Simulation summary

Q: What does PBEsol give for substitutional Cd on the Li site (next to 6 Ag, 2 Li and 4 Sn) in Ag3Li3Sn2 (Pmmm) (1-in-12 replacement)?
A: The DOS near EF (about ±0.4 eV) is 0.301 states/eV per atom.

Q: What does r²SCAN give for Be4NiSi (F-43m) (remark: doubtful)?
A: The DOS near EF (about ±0.4 eV) is 0.237 states/eV per atom.

Task: estimate the optB86b-vdW result for Ag9Ga2Sn (P-3m1).
Answer: DOS near EF (about ±0.4 eV) 0.318 states/eV per atom

Task: estimate the PBEsol result for AgCuPtZn (Pmm2).
Answer: DOS near EF (about ±0.4 eV) 0.316 states/eV per atom

Task: estimate the WC result for B2Ir3La (P6/mmm).
Answer: DOS near EF (about ±0.4 eV) 0.397 states/eV per atom

Task: estimate the PBEsol result for Al4NiTi (Amm2).
Answer: DOS near EF (about ±0.4 eV) 0.499 states/eV per atom

Q: What does PBE give for substitutional B on the Al site (next to 9 Al and 3 Cu) in Al3Cu (C2/m) (1-in-27 replacement)?
A: The DOS near EF (about ±0.4 eV) is 0.354 states/eV per atom.

Task: estimate the r²SCAN result for substitutional Ta on the Nb site in N2NbTi (I4_1/amd) (Ta doping level: 10%) (remark: doubtful: the cells may differ in a second way, such as a distortion that only some of them made, so their differences needn't come from the stated change).
Answer: DOS near EF (about ±0.4 eV) 0.406 states/eV per atom

Task: estimate the PBE+D3(BJ) result for MoSe4Ti (P-6m2).
Answer: DOS near EF (about ±0.4 eV) 0.283 states/eV per atom

Task: estimate the LAK result for substitutional Si on the Sb site in Ni3Sb2Sn2 (C2/m) ((001) biaxial strain ε∥ = -1% (ordered-cell indexing), 25% Si).
Answer: DOS near EF (about ±0.4 eV) 0.357 states/eV per atom

Q: What does r²SCAN give for substitutional C on the N site in WC-type niobium nitride (P-6m2) (-0.5% equibiaxial strain parallel to (0001), C doping level 3.7%)?
A: The DOS near EF (about ±0.4 eV) is 0.142 states/eV per atom.

Task: estimate the PBE+D3(BJ) result for a neutral S vacancy (next to 3 Ta) in TaWS4 (P-6m2) (24-atom cell) (remark: doubtful).
Answer: DOS near EF (about ±0.4 eV) 0.249 states/eV per atom